Computed values

The (0001) surface of K4PdAs2 (space group R-3m) (9.2 Å film) was studied in r²SCAN, where its work function equals 2.3 eV.
The (100) surface of LaNiGe3 (space group I4mm) (6.6 Å film) was studied in HSE, where its work function equals 3.9 eV.
A (10-10) thin film of SnPt2Y (approximately 12 Å thick) was studied in HISS, where its work function equals 3.8 eV.
Within GGA-PBEsol, the (11-20) surface of InAuPd2Sc4 (space group R-3m) (9.5 Å thick layer) is found to have a work function of 3.7 eV.
An ultrathin sheet of cobalt(II) telluride (CoTe) (space group P4/nmm) (layer count 1) was studied in TASK, where its work function equals 3.9 eV.
Within HSEsol, the (10-10) surface of Al3Pd2RhHf3 (space group P-62m) (6.2 Å thick layer) is found to have a work function of 3.8 eV.
Within GGA-PBEsol, the (110) surface of Ni5Sc4Ca (space group P4/mmm) (4.5 Å thick layer) is found to have a work function of 3.1 eV.
The (010) surface of Cu5IrZr6 (space group Cmmm) (6.8 Å thick layer) was studied in HSE, where its work function equals 3.7 eV.
The (001) surface of Mo8NbTa2 (space group C2/m) (13.7 Å thick layer) was studied in GGA-PBEsol, where its work function equals 3.9 eV.
Within r²SCAN, the (11-20) surface of ScNbC2 (space group P63/mmc) (6.4 Å film) is found to have a work function of 3.5 eV.
The (100) surface of Co2YBGe (space group I4mm) (7.4 Å thick layer) was studied in HSE12, where its work function equals 3.7 eV.
Within r²SCAN, the (010) surface of Nb2ScB4 (space group Immm) (5.0 Å thick layer) is found to have a work function of 4.3 eV.
The (001) surface of Pd4Au3In2 (space group C2/m) (8.3 Å film) was studied in r2SCAN+rVV10, where its work function equals 4.9 eV.
Within GGA-PBEsol, the (100) surface of BaMgAuGa2 (space group Imm2) (11.1 Å film) is found to have a work function of 3.5 eV.
Within r²SCAN, the (10-11) surface of Ag5Al2 (space group R-3m) (5.0 Å film) (remark: doubtful: the cells may differ in a second way, such as a distortion that only some of them made, so their differences needn't come from the stated change) is found to have a work function of 4.3 eV.
The (110) surface of IrRuTaMg (space group F-43m) (15.4 Å thick layer) was studied in HLE16, where its work function equals 4.7 eV.
The (10-10) surface of Ag2LaMg (space group P6_3/mmc) (4.2 Å thick layer) was studied in r²SCAN, where its work function equals 3.0 eV.
Within r²SCAN, the (11-20) surface of Zn2Au2CaSr (space group P-3m1) (6.8 Å thick layer) is found to have a work function of 3.3 eV.
The (100) surface of PdK2Te2 (space group Immm) (12.0 Å thick layer) was studied in HISS, where its work function equals 3.5 eV.
Within r²SCAN, the (100) surface of VTa2Si2 (space group P4/mbm) (9.7 Å thick layer) is found to have a work function of 4.4 eV.
The (10-11) surface of AlFe3Ge (space group R-3m) (4.2 Å thick layer) was studied in HISS (remark: doubtful), where its work function equals 4.3 eV.
The (0001) surface of Cu2Ni3Co (space group P-3m1) (12.2 Å thick layer) was studied in HSE (remark: doubtful), where its work function equals 5.3 eV.
The (010) surface of V3B4 (space group Immm) (4.5 Å thick layer) was studied in GGA-PBEsol, where its work function equals 4.6 eV.
Within GGA-PBEsol, the (110) surface of MgPd2Zn (space group P4/mmm) (6.2 Å film) is found to have a work function of 4.3 eV.
The (110) surface of PtW4Ta5 (space group P4/mmm) (4.6 Å thick layer) was studied in HSE, where its work function equals 4.7 eV.
Within HSEsol, the (100) surface of In3Ag2 (space group C2/m) (9.0 Å thick layer) is found to have a work function of 4.3 eV.
Within HSE, the (10-10) surface of BiCs2F6 (space group P-3m1) (5.6 Å thick layer) is found to have a work function of 5.2 eV.
The (100) surface of Au3Ni4 (space group I4/mmm) (4.1 Å thick layer) was studied in vdW-DF2, where its work function equals 4.5 eV.
Within GGA-PBEsol, the (11-20) surface of SnInSc4C2 (space group P-6m2) (6.6 Å thick layer) is found to have a work function of 2.8 eV.
The (11-20) surface of Co3Ru (space group P-6m2) (7.7 Å thick layer) was studied in r²SCAN, where its work function equals 4.4 eV.
The (100) surface of Cu8P (space group I4/mmm) (7.6 Å thick layer) was studied in r²SCAN, where its work function equals 4.5 eV.
Within HSEsol, the (001) surface of Ag2La4O (space group I4/mmm) (15.1 Å thick layer) is found to have a work function of 2.3 eV.